## junction between In0.4375Al0.5625As and In0.9375Al0.0625P (substrate: In0.9375Al0.0625P(110))
HSE06 + SOC results
Ec(second layer) - Ec(first layer): -0.230 eV
Ev(first layer) - Ev(second layer): 0.192 eV
computed band gap of the first layer: 1.56 eV
computed band gap of the second layer: 1.52 eV

## ScSi(001) deposited on cubic CdSe(110)
r2SCAN+rVV10 results
shortest interatomic distance across the interface: 2.38 Å
interface dipole potential: -0.833 eV

## ScPt(110) on a BaSiO3(001) substrate, fit 2
r2SCAN+rVV10 with HSE06 band edges results
remark: this method failed a lab check: a barrier's change between two metals on one substrate
ΦBn: 1.00 eV
ΦBp: 5.46 eV

## Pd(001) deposited on KCl(110) (rock salt structure)
r2SCAN+rVV10 results
interfacial distance: 2.31 Å

## Fm-3m Cu(111) on R-3m RbTmO2(0001)
r2SCAN+rVV10 results
shortest interatomic distance across the interface: 3.46 Å
interface dipole potential: 3.34 eV

## ZnF2(100) deposited on Ag2SiO3(011)
r2SCAN+rVV10 results
interfacial work of separation: 0.839 J/m2
shortest interatomic distance across the interface: 2.00 Å
interface dipole potential: 1.41 eV

## Al(111) deposited on CaCrO4(100)
r2SCAN+rVV10 results
shortest interatomic distance across the interface: 1.79 Å
interface dipole potential: -1.21 eV

## CoSi(110) deposited on InP(110)
r2SCAN+rVV10 results
remark: this method failed a lab check: work of separation
interfacial work of separation: 1.49 J/m2

## GaS(0001) deposited on tetragonal ZrO2(101)
r2SCAN+rVV10 results
interfacial work of separation: 0.488 J/m2
shortest interatomic distance across the interface: 3.04 Å
interface dipole potential: -0.638 eV

## cubic PbTiO3(100) on top of LaCuOSe(102)
r2SCAN+rVV10 with HSE06 band edges results
Ev(film) - Ev(substrate): -1.59 eV
Ec(film) - Ec(substrate): -1.51 eV

## Ni(100) deposited on MoO3(100)
r2SCAN+rVV10 results
remark: this method failed a lab check: work of separation
interfacial work of separation: 1.53 J/m2

## Mg(OH)2/InSe bilayer
r2SCAN+rVV10 with HSE06 band edges results
remark: this method failed a lab check: barrier for holes
Ev(bottom layer) - Ev(top layer): -0.794 eV

## MgO(100) deposited on LiB3O5(100)
r2SCAN+rVV10 results
interfacial work of separation: 0.667 J/m2
shortest interatomic distance across the interface: 1.47 Å
interface dipole potential: -0.852 eV

## LaCuOS(001) on top of InAs(100)
r2SCAN+rVV10 with HSE06 band edges results
Ev(film) - Ev(substrate): 0.0602 eV
Ec(film) - Ec(substrate): 2.63 eV

## ML GeS in contact with Pt(100)
r2SCAN+rVV10 with HSE06 band edges results
remark: the sheet didn't stay whole; this method failed a lab check: a barrier's change between two contacts, against spectra
ΦBn: 1.01 eV
ΦBp: 1.39 eV

## VN(100) on a Cs2PbCl6(100) substrate
r2SCAN+rVV10 with HSE06 band edges results
remark: this method failed a lab check: a barrier's change between two metals on one substrate
ΦBn: 0.530 eV
ΦBp: 1.89 eV